Task: estimate the SCAN result for an atomically thin sheet of BiTeCl (uniaxial strain εxx = +0.8%, x ∥ shortest lattice vector).
Answer: E_strained − E_unstrained 0.165 meV per atom and 2D uniaxial stress σ (positive in tension) 0.189 N/m